hexagonal ordered Sn2CTe0.5Se0.5 (No. 187) | r²SCAN | formation energy 0.64 eV atom⁻¹
orthorhombic ordered MgAs0.5Sb1.5 (No. 36) | SCAN (remark: doubtful: the gap is so narrow that the bands may be crossed or inverted) | calculated minimum direct energy gap 0.323 eV
Pd3Cu2In2 (R-3m), -0.5% biaxial strain in the (0001) plane | HSEsol | calculated energy band gap 0.00 eV
Ti2VTe4 (P-1) | PET-OMat-S (machine-learned potential) | atomic volume 24.1 Å3/atom
monoclinic Pt2ZnSi (No. 11) | GGA-PBEsol | average distance from the Zn site to its 8 nearest neighbors 2.676 angstrom
tetragonal Co4Au5In (No. 123) | MACE-MPA-0 (machine-learned potential) | lowest optical phonon frequency at Γ (imaginary shown as negative) 23.31 cm⁻¹
orthorhombic Lu5N3O3 (No. 25) | GGA-PBEsol | atomic volume 18.1 Å3/atom
tetragonal Ba2PdLi3Ga4 (No. 115) | r²SCAN | electronic DOS in a window of about ±0.2 eV centered on the Fermi energy 0.583 states/eV per atom
V2CrMn3 (R-3m) | r²SCAN | formation energy 0.19 eV atom⁻¹
orthorhombic Ti2Ru7 (No. 69), +1.5% uniaxial strain along [001] | r²SCAN | electronic DOS in a window of about ±0.2 eV centered on the Fermi energy 1.209 states/eV per atom | E_strained − E_unstrained 2.229 meV atom⁻¹ | uniaxial stress (tension positive) 3.093 GPa
rhombohedral ordered Sn0.25Ge0.75Te (No. 166) | SevenNet-0 (machine-learned potential) (remark: without LO-TO splitting) | highest-frequency Γ mode without LO–TO splitting 162 cm⁻¹
NbMoSi2C4 (P3m1), P3m1 order with 30% unlike pairs | r²SCAN | energy measured from that of the P3m1 ordering with an unlike-pair fraction of 40% -58.89 meV atom⁻¹
ZnCdTe2 (P-4m2) | GGA-PBEsol | hole effective mass (harmonic mean over directions) 0.161 mₑ
rhombohedral LaRu12B6 (No. 166) | HSE | calculated energy band gap 0.00 eV
monoclinic Sc6GeTe3Se2 (No. 12), on the lattice of Y6GeTe3Se2 | GGA-PBEsol | Debye temperature (elastic) 274.2 K
trigonal In3BAs2Sb2 (No. 156) | r²SCAN | electronic DOS in a window of about ±0.2 eV centered on the Fermi energy 0.129 states/eV per atom